amorphous In-Ga-Zn oxide (In:Ga:Zn = 1:4:1), Ga atom (bonded to 4 O; 3.51 Å from the defect) at an O vacancy holding one H (charge -1; as H on metal; the missing O was bonded to 2 Ga and 1 Zn; nearest metals Ga at 1.3 Å, Ga at 1.7 Å, Zn at 2.1 Å, Ga at 3.0 Å and Ga at 3.5 Å); DFT (r2SCAN) (remark: such values missed their lab check; a learned potential made the glass; metals trap two of the electrons, and in HSE06 such forms are almost never as stable as charge +1); C_Q(⁷¹Ga): 17.7 MHz; asymmetry ηQ of the quadrupole coupling tensor: 0.57
amorphous Ga-Zn oxide (Ga:Zn = 5:1), Ga atom (bonded to 4 O at 1.81 to 1.88 Å) (the 3rd highest in coupling of 3 such), defect-free, quenched sample 5; DFT (r2SCAN) (remark: such values missed their lab check; a learned potential made the glass); C_Q(⁷¹Ga): 16.0 MHz; asymmetry ηQ of the quadrupole coupling tensor: 0.60
a-InGaZnO (In:Ga:Zn = 2:1:3), Ga atom (bonded to 4 O; 2.58 Å from the defect) at interstitial H (charge +1; as a hydroxyl; nearest metals In at 2.6 Å, Ga at 2.6 Å, In at 2.7 Å, In at 3.1 Å and In at 3.2 Å); HSE06 on r2SCAN geometries (remark: such values missed their lab check; a learned potential made the glass; includes a lasting rearrangement of the glass); C_Q(⁷¹Ga): 8.5 MHz
amorphous In-Ga-O with In:Ga = 1:5, Ga atom (bonded to 4 O; 3.22 Å from the defect) at an O vacancy (charge +2; the missing O was bonded to 3 Ga; nearest metals Ga at 2.2 Å, Ga at 2.6 Å, Ga at 2.9 Å, Ga at 3.1 Å and Ga at 3.1 Å); HSE06 on r2SCAN geometries (remark: such values missed their lab check; a learned potential made the glass); C_Q(⁷¹Ga): 16.3 MHz
amorphous Ga-Zn-O with Ga:Zn = 2:1, Ga atom (bonded to 4 O at 1.79 to 1.87 Å) (the lower in coupling of 2 such), defect-free, melt-quenched sample 4; DFT (r2SCAN) (remark: such values missed their lab check; a learned potential made the glass); C_Q(⁷¹Ga): 11.6 MHz; asymmetry ηQ of the quadrupole coupling tensor: 0.85
a-InGaZnO (In:Ga:Zn = 3:2:1), Ga atom (bonded to 4 O; 3.35 Å from the defect) at an O vacancy (charge 0; the missing O was bonded to 2 In and 1 Ga; nearest metals In at 1.7 Å, In at 1.9 Å, Ga at 2.6 Å, Ga at 3.1 Å and Ga at 3.4 Å); LAK on r2SCAN geometries (remark: such values missed their lab check; a learned potential made the glass); C_Q(⁷¹Ga): -22.7 MHz
amorphous In-Ga-O with In:Ga = 2:1, Ga atom (bonded to 4 O; to 5 O without the defect; 2.71 Å from the defect) at an O vacancy (charge 0; the missing O was bonded to 1 In and 2 Ga; nearest metals In at 1.8 Å, Ga at 1.8 Å, Ga at 2.7 Å, Ga at 3.0 Å and In at 3.6 Å); LAK on r2SCAN geometries (remark: such values missed their lab check; a learned potential made the glass; the structure isn't a minimum in HSE06; it may ionize in a larger cell); C_Q(⁷¹Ga): -31.1 MHz
a-InGaZnO (In:Ga:Zn = 1:3:2), Ga atom (bonded to 4 O at 1.84 to 1.87 Å), defect-free, melt-quenched sample 6; HSE06 on r2SCAN geometries (remark: such values missed their lab check; a learned potential made the glass); C_Q(⁷¹Ga): 19.6 MHz
amorphous InGaZnO4 quenched at 3 K/ps, Ga atom (neighbours O at 1.82, 1.95 and 1.98 Å; H at 1.56 Å; nearest metal Zn at 3.08 Å; 1.56 Å from the defect) at an O vacancy holding one H (charge -1; as H on metal; the missing O was bonded to 3 Ga; nearest metals Ga at 1.7 Å, Ga at 2.0 Å, Ga at 2.2 Å, Ga at 3.0 Å and Zn at 3.3 Å); LAK on r2SCAN geometries (remark: such values missed their lab check; a learned potential made the glass; metals trap two of the electrons, and in HSE06 such forms are almost never as stable as charge +1); C_Q(⁷¹Ga): 27.4 MHz; asymmetry ηQ of the quadrupole coupling tensor: 0.84
amorphous In-Ga-O with In:Ga = 1:2, Ga atom (bonded to 5 O; 2.70 Å from the defect) at an O vacancy holding two H (charge 0; as two H on metals; the missing O was bonded to 3 Ga; nearest metals Ga at 1.9 Å, Ga at 2.3 Å, Ga at 2.4 Å, Ga at 2.9 Å and Ga at 3.0 Å); DFT (r2SCAN) (remark: such values missed their lab check; a learned potential made the glass; the sign means little, as η is near 1); C_Q(⁷¹Ga): -12.2 MHz; asymmetry ηQ of the quadrupole coupling tensor: 0.92
amorphous Ga2O3, Ga atom (neighbours O at 1.81, 1.87 and 1.90 Å; H at 1.59 Å; nearest metal Ga at 3.12 Å; 1.59 Å from the defect) at an O vacancy holding one H (charge +1; as H on metal; the missing O was bonded to 3 Ga; nearest metals Ga at 2.0 Å, Ga at 2.0 Å, Ga at 2.2 Å, Ga at 3.1 Å and Ga at 3.3 Å); LAK on r2SCAN geometries (remark: such values missed their lab check; a learned potential made the glass); C_Q(⁷¹Ga): -16.6 MHz; asymmetry ηQ of the quadrupole coupling tensor: 0.87
amorphous In-Ga-Zn oxide (In:Ga:Zn = 1:1:4), Ga atom (bonded to 4 O; 3.29 Å from the defect) at interstitial H (charge +1; as a hydroxyl; nearest metals Zn at 2.3 Å, Ga at 2.4 Å, Zn at 2.5 Å, Ga at 2.6 Å and Zn at 3.1 Å); HSE06 on r2SCAN geometries (remark: such values missed their lab check; a learned potential made the glass; includes a lasting rearrangement of the glass); C_Q(⁷¹Ga): 12.0 MHz
amorphous Ga-Zn-O with Ga:Zn = 1:1, Ga atom (bonded to 4 O; 3.54 Å from the defect) at an O vacancy holding one H (charge +1; as H on metal; the missing O was bonded to 1 Ga and 2 Zn; nearest metals Zn at 1.6 Å, Zn at 1.9 Å, Ga at 2.8 Å, Ga at 3.2 Å and Ga at 3.4 Å); DFT (r2SCAN) (remark: such values missed their lab check; a learned potential made the glass; includes a lasting rearrangement of the glass); C_Q(⁷¹Ga): -13.9 MHz; asymmetry ηQ of the quadrupole coupling tensor: 0.55
a-InGaZnO (In:Ga:Zn = 1:1:2), Ga atom (with a share of the trapped electrons; neighbours O at 1.86, 1.94 and 2.00 Å; nearest metal Zn at 2.47 Å; 1.85 Å from the defect) at an O vacancy (charge 0; the missing O was bonded to 2 Ga and 1 Zn; nearest metals Zn at 1.5 Å, Ga at 1.8 Å, Ga at 2.1 Å, Zn at 3.1 Å and Zn at 3.3 Å); HSE06 on r2SCAN geometries (remark: such values missed their lab check; a learned potential made the glass; includes a lasting rearrangement of the glass); C_Q(⁷¹Ga): -21.3 MHz; asymmetry ηQ of the quadrupole coupling tensor: 0.25
amorphous Ga-Zn-O with Ga:Zn = 1:2, Ga atom (bonded to 4 O; 3.81 Å from the defect) at an O vacancy holding one H (charge -1; as H on metal; the missing O was bonded to 1 Ga and 3 Zn; nearest metals Zn at 1.8 Å, Zn at 1.9 Å, Ga at 2.3 Å, Zn at 2.4 Å and Zn at 3.3 Å); DFT (r2SCAN) (remark: such values missed their lab check; a learned potential made the glass; metals trap two of the electrons, and in HSE06 such forms are almost never as stable as charge +1; includes a lasting rearrangement of the glass; the sign means little, as η is near 1); C_Q(⁷¹Ga): -11.0 MHz; asymmetry ηQ of the quadrupole coupling tensor: 0.90
amorphous In-Ga-O with In:Ga = 1:1, Ga atom (neighbours O at 1.85, 1.91 and 1.93 Å; H at 1.57 Å; nearest metal Ga at 3.00 Å; 1.57 Å from the defect) at an O vacancy holding one H (charge +1; as H on metal; the missing O was bonded to 1 In and 2 Ga; nearest metals Ga at 1.9 Å, In at 2.3 Å, Ga at 2.8 Å, In at 3.5 Å and In at 3.6 Å); HSE06 on r2SCAN geometries (remark: such values missed their lab check; a learned potential made the glass); C_Q(⁷¹Ga): -28.3 MHz; asymmetry ηQ of the quadrupole coupling tensor: 0.24